Calculated properties

sodalite-type Ca₄Al₆O₁₂Te | HSE06 | calculated least direct gap: 4.19 eV
Cu₂BeSiS₄ (112) surface [No. 82] | HSE06, as a correction to r2SCAN+rVV10 (remark: from the mean of two faces 0.9 eV apart) | ionisation energy by HSE06: 7.07 eV | electron affinity by HSE06: 4.08 eV
LuTaRu₂ [No. 225], neutral vacant Ta site (VTa) | r2SCAN | change of the net moment by a vacancy: 0.00 μB
Zr4BN2 [Cmcm], (023) surface | r2SCAN (remark: on (023), O nearest to Zr, H to B) | barrier to splitting adsorbed H2O in r2SCAN: 0.11 eV | transition-state energy for splitting H2O in r2SCAN: -1.20 eV
La₂Ni₃ [No. 64] | r2SCAN | energy of the cheapest swap of two unlike atoms: 1.54 eV
Cd₃BeTe₄ [No. 215], neutral vacant Te site (VTe) | r2SCAN+rVV10 | change of the net moment by a vacancy: 0.00 μB
Ta₅W₂ [No. 166] | r2SCAN | net magnetic moment: 0.00 μB per atom
Sc₁₆O₁₅ (101̄4) surface [No. 166] | r2SCAN (remark: on the ScO side of (10−14), next to Sc) | barrier to splitting adsorbed H2 in r2SCAN: 0.02 eV | energy of H2's fragments side by side in r2SCAN: -1.48 eV | transition-state energy for splitting H2 in r2SCAN: -0.12 eV
IrCu3 [R-3m] | r2SCAN | bulk modulus: 209 GPa
Ta₄MoC₄ (001) surface [No. 87] | RPBE | adsorption energy of O by RPBE: -0.87 eV
BiIn₃S₄ [No. 9] | r2SCAN+rVV10 | formation energy: -0.54 eV per atom
TiNbBe₄ [No. 216] | r2SCAN (remark: the magnetic order is undecided) | net magnetic moment: 0.00 μB per atom